crystal  method  remark  result
zinc selenide (110) (F4̄3m)/aluminum phosphide (110) (F4̄3m) heterojunction  HSE06  -  valence band step from AlP to ZnSe -0.04 eV
cobalt (0001) (P6₃/mmc)/molybdenum ditelluride (0001) (P6₃/mmc) interface  r2SCAN+rVV10 with HSE06 band edges  this method failed a lab check: a barrier's change between two metals on one substrate  n-SBH 0.42 eV; p-SBH 0.79 eV